DFT results

- monoclinic Au$_{7}$Cu$_{11}$Si$_{2}$ (Cm, No. 8), (111) facet: r2SCAN surface energy per unit area 1.2 J/m²
- tetragonal BeMn$_{8}$Pt$_{7}$ (I4/mmm, No. 139), (101) facet: r2SCAN surface energy per unit area 1.9 J/m²
- triclinic La$_{4}$O$_{13}$Si$_{4}$ (P$\bar{1}$, No. 2), (001) facet: r2SCAN surface energy per unit area 0.8 J/m²
- stannite Cu$_{2}$HgSe$_{4}$Sn (I$\bar{4}$2m, No. 121), (101) facet: r2SCAN surface energy per unit area 0.4 J/m²
- orthorhombic Mg$_{3}$Mo$_{2}$O$_{9}$ (Pnma, No. 62), (102) facet: r2SCAN surface energy per unit area 0.6 J/m²
- MgGa2O4 (P4122), (100) surface: r2SCAN surface energy per unit area 1.7 J/m²
- hexagonal Ac$_{2}$PSb (P6$_{3}$/mmc, No. 194), (10$\bar{1}$1) facet: r²SCAN+rVV10 surface energy per unit area 1.0 J/m²
- triclinic AgNb$_{3}$O$_{28}$ReY$_{11}$ (P1, No. 1), (111) facet: r2SCAN (remark: may be polar) surface energy per unit area 1.1 J/m²